DFT results

Task: estimate the r2SCAN+rVV10 result for monoclinic In$_{2}$NpBr$_{4}$F$_{2}$ (space group No. 12).
Answer: EFG V$_{zz}$ (In) -2.71 ×10²¹ V/m², η$_{Q}$(In) 0.23, magnitude of C$_{Q}$(In) 50.6 MHz, highest nuclear quadrupole resonance frequency of indium 8.40 MHz, EFG V$_{zz}$ (Br) -12.8 ×10²¹ V/m² and η$_{Q}$(Br) 0.65

Q: What does r2SCAN give for rhombohedral BaMgIn$_{2}$ (space group No. 166)?
A: The EFG V$_{zz}$ (Ba) is -1.96 ×10²¹ V/m², the η$_{Q}$(Ba) is 0.00, the magnitude of C$_{Q}$(Ba) is 11.2 MHz, the highest nuclear quadrupole resonance frequency of barium is 5.59 MHz, the EFG V$_{zz}$ (Mg) is 1.63 ×10²¹ V/m² and the η$_{Q}$(Mg) is 0.00.

Q: What does r2SCAN+U give for monoclinic LuMnF$_{7}$ (space group No. 11)?
A: The EFG V$_{zz}$ (Lu) is 19.6 ×10²¹ V/m², the η$_{Q}$(Lu) is 0.33, the magnitude of C$_{Q}$(Lu) is 1653 MHz, the highest nuclear quadrupole resonance frequency of lutetium is 350 MHz, the EFG V$_{zz}$ (Mn) is -2.39 ×10²¹ V/m² and the η$_{Q}$(Mn) is 0.08.

Q: What does r2SCAN give for tetragonal MgIn$_{2}$Ga$_{9}$ (space group No. 123)?
A: The EFG V$_{zz}$ (Mg) is 0.31 ×10²¹ V/m², the η$_{Q}$(Mg) is 0.00, the magnitude of C$_{Q}$(Mg) is 1.49 MHz, the highest nuclear quadrupole resonance frequency of magnesium is 0.446 MHz, the EFG V$_{zz}$ (In) is 3.43 ×10²¹ V/m² and the η$_{Q}$(In) is 0.00.

Q: What does r2SCAN give for RbAgTc2O8 (space group C2/m)?
A: The EFG V$_{zz}$ (Rb) is -4.66 ×10²¹ V/m², the η$_{Q}$(Rb) is 0.76, the magnitude of C$_{Q}$(Rb) is 15.0 MHz, the highest nuclear quadrupole resonance frequency of rubidium is 8.21 MHz, the EFG V$_{zz}$ (Ag) is 6.84 ×10²¹ V/m² and the η$_{Q}$(Ag) is 0.98.

Q: What does r2SCAN give for orthorhombic Ti$_{2}$Co (space group No. 63)?
A: The EFG V$_{zz}$ (Co) is 2.55 ×10²¹ V/m², the η$_{Q}$(Co) is 0.58, the magnitude of C$_{Q}$(Co) is 25.9 MHz and the highest nuclear quadrupole resonance frequency of cobalt is 5.35 MHz.

Q: What does r2SCAN give for rhombohedral Na$_{3}$In$_{3}$GeO$_{8}$ (space group No. 166)?
A: The EFG V$_{zz}$ (Na) is -0.98 ×10²¹ V/m², the η$_{Q}$(Na) is 0.11, the magnitude of C$_{Q}$(Na) is 2.45 MHz, the highest nuclear quadrupole resonance frequency of sodium is 1.23 MHz, the EFG V$_{zz}$ (In) is 9.46 ×10²¹ V/m² and the η$_{Q}$(In) is 0.06.

Task: estimate the r2SCAN+U+rVV10 result for K2CoBr6 (space group R-3m).
Answer: EFG V$_{zz}$ (K) 0.01 ×10²¹ V/m², EFG V$_{zz}$ (Co) 10.6 ×10²¹ V/m², η$_{Q}$(Co) 0.00, magnitude of C$_{Q}$(Co) 107 MHz, highest nuclear quadrupole resonance frequency of cobalt 23.0 MHz and EFG V$_{zz}$ (Br) 38.3 ×10²¹ V/m²